Task: estimate the r2SCAN+rVV10 with independent particles and HSE06's gap result for CaLi2TeI2 (I4/mmm).
Answer: high-frequency dielectric constant ε∞ in the independent-particle approximation 4.55, constringence 15.7, polarization-dependent absorption edge shift 1.77 eV, theoretical maximum solar cell efficiency for a film 500 nm thick 3.0 % and absorption coefficient at 589 nm 0.00 per μm

Q: What does r2SCAN+D4 with independent particles and r2SCAN+D4's gap give for Ge4Te3I2 (P-3m1)?
A: The high-frequency dielectric constant ε∞ in the independent-particle approximation is 30.50 and the polarization-dependent absorption edge shift is 0.61 eV.

Q: What does r2SCAN+rVV10 with independent particles and HSE06's gap give for Na4ZnPCl3 (P4/nmm)?
A: The high-frequency dielectric constant ε∞ in the independent-particle approximation is 4.01, the polarization-dependent absorption edge shift is 1.27 eV, the theoretical maximum solar cell efficiency for a film 500 nm thick is 11.7 % and the absorption coefficient at 589 nm is 0.00 per μm.

Task: estimate the r2SCAN+rVV10 with independent particles and r2SCAN+rVV10's gap result for cubic CsGeBr3 (Pm-3m).
Answer: high-frequency dielectric constant ε∞ in the independent-particle approximation 7.76 and polarization-dependent absorption edge shift 0.00 eV

Task: estimate the r2SCAN+rVV10 with independent particles and HSE06's gap result for Ge2Cl3F (Cm).
Answer: high-frequency dielectric constant ε∞ in the independent-particle approximation 4.33, polarization-dependent absorption edge shift 1.84 eV, theoretical maximum solar cell efficiency for a film 500 nm thick 14.5 % and absorption coefficient at 589 nm 0.00 per μm

Task: estimate the r2SCAN+rVV10 with independent particles and HSE06's gap result for GaSe (C2/m).
Answer: high-frequency dielectric constant ε∞ in the independent-particle approximation 7.21, polarization-dependent absorption edge shift 0.86 eV, theoretical maximum solar cell efficiency for a film 500 nm thick 14.7 % and absorption coefficient at 589 nm 0.00 per μm
In experiments on GaSe (phase not stated), the electronic permittivity is 7 (single crystal, optical dielectric constant).

Task: estimate the r2SCAN+rVV10 with independent particles and HSE06's gap result for K2Te2 (P-62m).
Answer: high-frequency dielectric constant ε∞ in the independent-particle approximation 4.65, polarization-dependent absorption edge shift 0.85 eV, theoretical maximum solar cell efficiency for a film 30 nm thick 1.0 % and absorption coefficient at 589 nm 0.19 per μm

Task: estimate the r2SCAN+rVV10 with independent particles and HSE06's gap result for Ga4SeS3 (P3m1).
Answer: high-frequency dielectric constant ε∞ in the independent-particle approximation 6.40, polarization-dependent absorption edge shift 1.06 eV, theoretical maximum solar cell efficiency for a film 500 nm thick 11.8 % and absorption coefficient at 589 nm 0.00 per μm